Ca5Cu2In (space group Fmmm), neutral In-on-Ca antisite (14-fold site), 32-atom cell; DFT-r2SCAN; mean outward displacement of first-shell atoms from the defect site -0.086 Å; maximum change in position of a host atom 0.208 Å
V3Mo5 (space group Im-3m), neutral Mo vacancy (next to 8 Mo), 32-atom cell; DFT-r2SCAN; mean outward displacement of first-shell atoms from the defect site -0.062 Å; maximum change in position of a host atom 0.062 Å
RuNiCuAl3 (space group P3m1), neutral Cu vacancy, 36-atom cell; DFT-r2SCAN; mean outward displacement of first-shell atoms from the defect site -0.044 Å; maximum change in position of a host atom 0.180 Å
hcp Rh (space group P63/mmc), neutral Rh vacancy, 36-atom cell; DFT-PBEsol; mean outward displacement of first-shell atoms from the defect site -0.043 Å; maximum change in position of a host atom 0.053 Å